Calculated properties

## Al4TeSeS2, 2D sheet
DFT-PBEsol results
E_f: -0.64 eV/atom

## PdPtSTe (R3m), 2D sheet, layer count 1
DFT (LDA) results
remark: doubtful: it includes the strain energy of another functional's geometry
E_f: -0.18 eV/atom

## Ag2In (R-3m)
DFT-PBE results
E_f: 0.03 eV/atom

## HfZrTi4N6 (Pm)
DFT-r2SCAN results
remark: doubtful: it includes the strain energy of another functional's geometry
E_f: -1.93 eV/atom

## Sn2Si3CGe4 (Cm)
DFT-PBEsol results
E_f: 0.23 eV/atom

## WSn2 (P6222)
PBEsol+SOC results
remark: doubtful: it includes the strain energy of another functional's geometry
E_f: 0.45 eV/atom

## Zn2Sn2As3P (C2)
DFT-PBEsol results
E_f: -0.16 eV/atom

## SnMoS2Se2 (Cm), 2D sheet, layer count 1
DFT (LDA) results
remark: doubtful: it includes the strain energy of another functional's geometry
E_f: -0.33 eV/atom

## ordered WS1.5Se0.5 (Pm)
vdW-DF-cx results
remark: doubtful: it includes the strain energy of another functional's geometry
E_f: -0.89 eV/atom

## MgIn2S4 (Fd-3m)
DFT-PBE results
E_f: -0.83 eV/atom

## Bi2Sb2SeTe5 (Cm)
optB86b-vdW results
remark: doubtful: it includes the strain energy of another functional's geometry
E_f: -0.20 eV/atom

## zircon-type ScAsO4
DFT-PBE results
E_f: -2.23 eV/atom

## HfPb2Si3N8 (Pm)
SevenNet-l3i5 (machine-learned potential) results
E_f: -0.32 eV/atom

## RuNiGe2 (P21)
DFT-PBEsol results
remark: doubtful: it includes the strain energy of another functional's geometry
E_f: -0.32 eV/atom

## Cr2MoB12 (Immm)
SevenNet-0 (machine-learned potential) results
E_f: -0.29 eV/atom

## YZrCl2 (R3m), 2D sheet, layer count 1
r2SCAN+D3(BJ) results
E_f: -1.58 eV/atom